DFT results

Ca-Cu-Bi compound CaCuBi in P4/nmm, No. 129 by PET-OMat-S (machine-learned potential) => formation energy per atom -0.4 eV atom⁻¹
AgAuPbO2 (silver gold lead oxide) in C2/c, No. 15 by MACE-MPA-0 (machine-learned potential) => formation energy per atom -0.6 eV atom⁻¹
SnNi2AuIn2 in Cmmm by PBEsol => formation energy per atom -0.2 eV atom⁻¹
B6AlPSb6 in Imm2, No. 44 by PBEsol => formation energy per atom 0.3 eV atom⁻¹
Mo4S5Se2Te in P3m1, No. 156 by r²SCAN+D3(BJ) => formation energy per atom -0.9 eV atom⁻¹
Ca4In4AsP3 in Pm, No. 6 by PBEsol => formation energy per atom -0.7 eV atom⁻¹
CaMgTl2Al in I-4m2 by HSE06 (remark: doubtful: it includes the strain energy of another functional's geometry) => formation energy per atom -0.2 eV atom⁻¹
Sc-Ru-Pd compound Sc2RuPd in Fm-3m, No. 225 by r2SCAN => formation energy per atom -0.8 eV atom⁻¹
MgWSe4 (magnesium tungsten selenide) in P2/c, No. 13 by PBEsol => formation energy per atom -0.4 eV atom⁻¹
C10H34N4Li2O22P4 in P-1, No. 2 by r²SCAN+D3(BJ) => formation energy per atom -1.0 eV atom⁻¹
Lu4PdPtAl2 in Pmm2 by PBEsol => formation energy per atom -0.7 eV atom⁻¹
Ti2Cl3Br3 in Amm2 by BEEF-vdW => formation energy per atom -1.6 eV atom⁻¹
Sc-Pd-Ni-Ga compound ScPdNiGa in P6_3mc, No. 186 by HSE06 (remark: doubtful: it includes the strain energy of another functional's geometry) => formation energy per atom -0.8 eV atom⁻¹
Ca2ScBiO6 in R-3 by PBEsol => formation energy per atom -2.5 eV atom⁻¹
LaTlSeTe in R3m, No. 160 by RPA@r²SCAN => formation energy per atom -1.4 eV atom⁻¹
Hf2Ti2SSe7 in P3m1 by PET-OMat-S (machine-learned potential) (remark: doubtful: it includes the strain energy of another functional's geometry) => formation energy per atom -1.2 eV atom⁻¹
Ni-Pd-Au-In compound Ni2Pd4Au3In3 in P3m1, No. 156 by PET-OMat-S (machine-learned potential) => formation energy per atom -0.2 eV atom⁻¹
W-Au compound WAu5 in P-62m, No. 189 by PBEsol => formation energy per atom 0.3 eV atom⁻¹
W-Cr-Ir compound WCrIr6 in P4/mmm, No. 123 by MACE-MPA-0 (machine-learned potential) => formation energy per atom -0.3 eV atom⁻¹
La6Sn3O2 (lanthanum tin oxide) in I4/mmm, No. 139 by MACE-MPA-0 (machine-learned potential) => formation energy per atom -1.6 eV atom⁻¹
HgHO in C2/m, No. 12 by r²SCAN+D3(BJ) => formation energy per atom -0.1 eV atom⁻¹
Cu3CdHfO6 (copper cadmium hafnium oxide) in R3m, No. 160 by r2SCAN => formation energy per atom -1.3 eV atom⁻¹
Na2Ni3O4 in Immm by PBEsol => formation energy per atom -1.1 eV atom⁻¹
SnSi3C2Ge2 in P-4m2, No. 115 by PET-MAD-S 1.6 (machine-learned potential) => formation energy per atom 0.1 eV atom⁻¹